Simulation summary

CrCu2S4 (No. 111), sheet, 2 ML; mTASK; CBM depth below vacuum 5.00 eV
SnMgNa2Se4 (No. 82); DD-PBE0; calculated largest energy gap near the Fermi level 3.104 eV; calculated occupied-unoccupied gap 3.104 eV